Simulation summary

With rev-vdW-DF2, we obtain for SiH4 adsorbed on Si-terminated IrSi(011) (b < a < c) precovered with 5.1 F nm⁻² (cell cross-section 1.57 nm^2) (remark: an adsorbed state may be short-lived; it may split as it lands) a shortest bond from adsorbate H to surface Ir of 1.88 Å and a longest Si-H bond length within the adsorbate of 1.57 Å.